First-principles data

[PBEsol ΔSCF on r2SCAN+rVV10 geometries] amorphous SiO2 surface at a coverage of 4.1 Si-CH3 groups per nm², C atom (in a molecule with no bond to the surface; bonded to 3 H and C; 1.5 Å above the adsorbate-free surface's top heavy atom) of intact adsorbed (3-aminopropyl)triethoxysilane, areal coverage of 0.69 per square nanometer (remark: its lab check passed, but had no case like this; one small patch, and a learned potential made the glass): C 1s BE (vs. E_vac of the adsorbate-free surface, one-point calibration to experiment) = 289.59 eV